Computed values

According to LAK on r2SCAN geometries, a Zn atom (bonded to 4 O; 2.27 Å from the defect) at interstitial H (charge -1; as H on metal; nearest metals In at 1.8 Å, Zn at 1.9 Å, Zn at 2.1 Å, Zn at 2.3 Å and In at 3.2 Å) in amorphous InGaZnO4 quenched at 3 K/ps (remark: such values missed their lab check; a learned potential made the glass; usually not the lowest form at this charge; includes a lasting rearrangement of the glass; the sign means little, as η is near 1) has a ⁶⁷Zn C_Q of -21.9 MHz.